| crystal | space group | case | theory | surface energy [J/m2] |
|---|---|---|---|---|
| ScTi2N2 | P-3m1 | (01-12) surface | r²SCAN+rVV10 | 1.77 |
| (010)-oriented Cu1 Hg1 In1 Te3 surface | Cm | - | r²SCAN+rVV10 | 0.39 |
| ScIrCu | Imma | (013) surface | r2SCAN | 1.92 |
| Hf2BBi | P63/mmc | (0001) surface | r2SCAN | 1.28 |
| Lu2ZrO5 | Cmcm | (011) surface | r2SCAN | 1.15 |
| (101)-oriented Co11 Ge5 Mn4 surface | I4/m | - | r2SCAN | 2.20 |
| (20-23)-oriented Cu1 Er1 Pb1 surface | P6_3mc | - | r2SCAN | 1.27 |
| (111)-oriented Ga1 Pt1 Zr4 surface | I422 | - | r2SCAN | 1.86 |
| (010)-oriented pyroxene-type BiGaO3 surface | - | - | r2SCAN | 0.59 |
| (11-1)-oriented Fe5 Sn1 surface | C2/m | - | r2SCAN | 1.96 |
| (30-31)-oriented Ge4 Ni6 Sc1 surface | P-6m2 | nonmagnetic calculation | r2SCAN | 1.57 |
| (001)-oriented Cs5 I2 P2 surface | Cmce | - | r²SCAN+rVV10 | 0.23 |